Calculated properties

When the reactant complex of the gas-phase protolysis Sc(MeCp)3 + N2H4 → Sc(NH2NH)(MeCp)2 + MeCpH (singlet; MeCpH: 1-methylcyclopentadiene) is calculated with ωB97X-D3(BJ), the r_Sc–C (bond cleaved in the reaction) is 2.43 Å, the Mayer bond order of the reaction's scissile Sc–C bond is 0.79, the r_H–N (bond cleaved in the reaction) is 1.03 Å, the Mayer bond order of the reaction's scissile H–N bond is 0.89, the Sc-N bond distance (bond that forms during the reaction) is 2.31 Å and the Sc–N Mayer BO (bond made in the reaction) is 0.56.